DFT results

At the ωB97M-V/SMD//B3LYP-D4 with no outer waters level, [Cu(C₂H₄NO₂)₃]- in aqueous media (distorted square pyramidal, doublet, ligand bound by 3 amine N and 2 carboxyl O; ligand, in any protonation state: glycinate) shows a lowest Cu–N_amine Wiberg bond index of 0.23, a largest Cu–N(amine) Wiberg bond index of the ligand of 0.24, a lowest Wiberg bond index (WBI) among the Cu–carboxyl O bonds of 0.07 and a maximum bond order (Wiberg) between Cu and a coordinated carboxyl O of 0.19.